First-principles data

| Formula | Space group | System | Theory | Calculated bandgap energy [eV] |
|---|---|---|---|---|
| K₅AgTe₃ | P-62m, hexagonal | - | HSE06 | 1.9 |
| Mg₃Cd₅Te₈ | Amm2, orthorhombic | Amm2 order with 54% unlike pairs | GLLB-SC | 2.2 |
| SnGePCl | - | two-dimensional crystal, +0.75% biaxial strain in its plane | HSE03 | 1.5 |
| Mg3Zn2Cd3S8 | Pm | - | PBE | 1.9 |